Simulation summary

With DFT-LDA, we obtain for a parallel bilayer of GaS sliding from AbbA BccB to AbbA CaaC stacking (at -2% biaxial strain, sites lettered from the bottom, anions in capitals) (remark: not checked against measurements; the LDA lacks long-range dispersion) an interlayer binding energy per unit area of 8.29 meV/Å².
Calculations on an 8-layer stack of H-MoTe2 in AbA BcB CaC AbA BcB CaC AbA BcB stacking (sites lettered from the bottom, anions in capitals) with rev-vdW-DF2 (remark: not checked against measurements; sensitive to the choice of valence shells) yield an interlayer binding energy per interface of 22.88 meV/Å².
Calculations on a MoS2 monolayer on a polar single-layer α-In2Se3 substrate (√7×√7 on 2×2 cells, rotated by 19°, the polar layer strained to fit, the polar layer's dipole towards MoS2, which lies on its fourfold side) with rev-vdW-DF2 (remark: not checked against measurements; sensitive to the choice of valence shells) yield an interlayer binding energy per unit area of 14.81 meV/Å² and a d_int (distance between the layers' facing atomic planes) of 3.290 Å.
With rev-vdW-DF2, we obtain for polar monolayer CuInP2S6 carrying a H-MoTe2 monolayer on top (√3×√3 on 1×1 cells, rotated by 30°, the polar layer strained to fit, the polar layer's dipole towards H-MoTe2, which lies on its side with the Cu) (remark: not checked against measurements; sensitive to the choice of valence shells) an interlayer binding energy per unit area of 21.36 meV/Å² and a d_int (distance between the layers' facing atomic planes) of 3.290 Å.